{"formula": "YCuBi2", "sg": "P4/nmm", "xc": "r²SCAN+rVV10", "nearest-neighbour Cu–Bi distance [Å]": 2.74, "distance between nearest bismuth atoms [Å]": 3.17, "nearest-neighbour Y–Cu distance [Å]": 3.22}
{"formula": "CoMn3", "sg": "Cmcm", "xc": "r²SCAN + spin-orbit coupling", "spin-only magnetisation [T]": 1.01}
{"formula": "MnHoGe", "sg": "Pnma", "xc": "r2SCAN", "remark": "metallic, and in good metals electrons carry most of the heat", "bulk modulus divided by modulus of rigidity": 1.58, "speed of longitudinal sound waves [km s⁻¹]": 4.33, "shear sound velocity [km s⁻¹]": 2.54, "mean sound speed [km s⁻¹]": 2.81, "Debye temperature (Θ_D) [K]": 311, "κ_min [W m⁻¹ K⁻¹]": 0.72}
{"formula": "Pa2AcCeO8", "sg": "I-4m2", "xc": "r2SCAN", "nearest-neighbour Pa–O distance [Å]": 2.32, "nearest-neighbour Ce–O distance [Å]": 2.46, "nearest-neighbour Ac–O distance [Å]": 2.52}
{"formula": "Pt4PdLa", "sg": "F-43m", "xc": "r2SCAN", "⟨q_Bader⟩(La) [e]": 1.70, "⟨q_Bader⟩(Pd) [e]": -0.06, "⟨q_Bader⟩(Pt) [e]": -0.41}
{"formula": "LaB3O6", "sg": "P2_1/c", "xc": "r2SCAN", "bulk modulus divided by modulus of rigidity": 1.63, "speed of longitudinal sound waves [km s⁻¹]": 8.25, "shear sound velocity [km s⁻¹]": 4.80, "mean sound speed [km s⁻¹]": 5.32, "Debye temperature (Θ_D) [K]": 759, "κ_min [W m⁻¹ K⁻¹]": 2.3}
{"formula": "LaZn2P2", "sg": "P-3m1", "xc": "r2SCAN", "ρ × λ (worst axis) [×10⁻¹⁶ Ω m²]": 101}
{"formula": "SrSbAs", "sg": "P2_1/m", "xc": "r²SCAN+rVV10", "modulus of rigidity (G) [GPa]": 25.9, "modulus of elasticity in tension [GPa]": 64.5, "Poisson's ratio (μ)": 0.25, "density [g/cm^3]": 5.51, "bulk modulus B [GPa]": 41.5, "universal elastic anisotropy (A_U)": 0.51}